{"formula": "ordered Hf1.5Zr0.5CN", "sg": "P-6m2, #187", "xc": "SG4", "mean atomic volume [Å3/atom]": 11.9}
{"formula": "Ti2SiGe", "sg": "P2/m", "xc": "N12", "mean atomic volume [Å3/atom]": 14.7}